Calculated properties

GaN (gallium nitride), Ge dopant on a Ga site complexed with a Li dopant on a Ga site, charge 0, spin 1/2, about Cs symmetry, nucleus: N with 3 Ga at 1.94 Å, with the most spin
functional: r2SCAN on HSE06 geometries
quadrupole coupling eQVzz/h of ¹⁴N: 3.72 MHz
net spin on the atom (in its Voronoi cell): 0.717 electrons

ZnO (zinc oxide), Cu dopant on a Zn site complexed with a vacant O site, charge 0, spin 1/2, about Cs symmetry, nucleus: Zn with 3 O at 2.00 to 2.01 Å, 2.99 Å from the atom with the most spin
functional: PBEsol on HSE06 geometries
remark: this charge is never the stable one; not a gapped ground state in this method; the isotropic part lacks core polarization
isotropic ⁶⁷Zn hyperfine coupling a: 30.0 MHz
axial ⁶⁷Zn hyperfine coupling b (A∥ = a + 2b): 2.15 MHz

CH3CH2I adsorbed on Ir(111) precovered with 7.8 Cl per nm², 1.03 nm² cell
functional: r2SCAN+rVV10//rev-vdW-DF2
remark: the same calculation in rev-vdW-DF2 missed its lab check on clean surfaces; the search may have missed a lower arrangement of the layer
adsorption energy (negative if bound): -0.60 eV
change in adsorption energy from the clean surface (positive if weaker): 0.82 eV

thermal ALD of TiN on N/Ti-terminated TiN(100) from Ti(CH3)2Cp2, then (CH3)3CNH2, doses: 10 Pa for 2 s then 100 Pa for 10 s, with 5 s purges
functional: a mean-field microkinetic model on optB88-vdW//rev-vdW-DF2 (worse than guessing on published processes)
remark: this model missed its lab check; the model lacks some of a nitride's states, so a lack of growth may be false; the model has no sink for the precursor's carbon, so any that stays limits growth; no growth of TiN; that may be false, as this functional puts deposition too far uphill
net N growth per cycle (100 °C): 0.00 atoms/nm²
net Ti growth per cycle (100 °C): 0.00 atoms/nm²

short-circuited Mo(110)/wurtzite Al₀.₆₇Sc₀.₃₃N(0001)/Mo(110) capacitor, 8 cation planes thick, ordered alloy with zigzag chains of the rarer cation, bcc Mo strained to fit the film, single domain, with 1/3 O added for each outermost cation at its top interface, polarized away from the top interface
functional: PBEsol on r2SCAN+rVV10 geometries
remark: not checked against measurements; an interface reacted
out-of-plane electric field in the film (negative if it opposes the polarization): 0.1 MV/cm

amorphous In-Ga oxide (In:Ga = 1:5), Ga atom (bonded to 4 O; to 5 O without the defect; 2.95 Å from the defect) at an O vacancy with two H 4.2 and 7.2 Å away (charge +2; as one H on metal and a hydroxyl; the missing O was bonded to 3 Ga; the metals nearest to the vacant site are Ga at 1.9 Å, Ga at 2.2 Å, Ga at 2.3 Å, Ga at 3.0 Å and Ga at 3.0 Å)
functional: r²SCAN
remark: not checked against measurements; a learned potential made the glass; without the cell's charged background, about 0.2 eV higher per unit of positive charge; with the core hole its sign may differ
initial-state Ga 1s binding-energy shift (relative to its element's mean in the defect-free film): 0.50 eV
initial-state Ga 1s binding-energy shift (relative to the same atom without the defect): 0.20 eV

bixbyite indium(III) oxide (Ia3̄, No. 206), Zr dopant on an In site complexed with an O interstitial, charge 0, spin 1/2, on the In site with 6 O at a mean 2.19 Å, about C1 symmetry, nucleus: In with 6 O at 2.10 to 2.23 Å, 2.1 Å from the atom with the most spin
functional: PBEsol on HSE06 geometries
remark: this charge is never the stable one; the isotropic part lacks core polarization
isotropic ¹¹⁵In hyperfine coupling a: -49.6 MHz
axial ¹¹⁵In hyperfine coupling b (A∥ = a + 2b): -0.83 MHz

Co substituting for Si at the coincidence interface of tetragonal WSi2(110) with Si-terminated 3C-SiC(111), one solute atom per 0.71 nm², matched at 4:9 surface cells, rotated by 0.2°, SiC strained by -1.7% and -2.5%
functional: GGA-PBEsol
remark: not checked against measurements; an idealized interface, with no sites tried inside the SiC
segregation energy from a substitutional site in bulk WSi2 (negative if bound) (most stable site): -1.48 eV

sapphire (aluminum oxide), vanadium dopant on an Al site, charge 0, spin 1, about C3 symmetry, nucleus: O with 4 Al at 1.85 to 1.97 Å, 3.89 Å from the atom with the most spin, mean of 3 alike
functional: PBEsol on HSE06 geometries
isotropic ¹⁷O hyperfine coupling a: -0.64 MHz
axial ¹⁷O hyperfine coupling b (A∥ = a + 2b): -0.21 MHz
quadrupole coupling eQVzz/h of ¹⁷O: 2.18 MHz
net spin on the atom (in its Voronoi cell): 0.001 electrons

parallel-oriented AlSe-on-SnS₂ heterobilayer (GaSe-type AlSe), AbC-AbbA, atomic planes listed from the bottom, A/B/C for anions, layers strained to share one in-plane unit cell
functional: optB86b-vdW
remark: not checked against measurements
calculated band gap: 0.67 eV

aqueous cleavage of the Si-N bond of Si(OSi(OH)3)(OH)2-NHSiH3 (a cluster model of nitride with silica on it) by HF2⁻ with NH4⁺, 1 M pre-complexed etchant, +3 explicit H2O, associative route
functional: LC-ωPBE-D3(BJ)/SMD//B3LYP-D4
remark: this method missed its lab check; the change with temperature is unreliable; ωB97M-V's Si-N barriers are far below those from measured etch rates
log10 of the Eyring rate per bond in s⁻¹ (80 °C, 1 mol/L of preassociated etchant): 4.4

near-interfacial O_i defect in an a-Hf₀.₅Zr₀.₅O₂/a-SiO₂ stack, depth of 5.8 Å in amorphous Hf₀.₅Zr₀.₅O₂ from interface 2, 2 O neighbor(s) in charge state +2, 1 Hf and 2 Zr neighbor(s) in charge state -2
functional: HSE
remark: one site in one model; a metastable level; its depth differs with its charge; this method missed its lab check
transition level above valence band of amorphous SiO2 (0/-1): 3.07 eV
transition level below conduction band of amorphous SiO2 (0/-1): 4.40 eV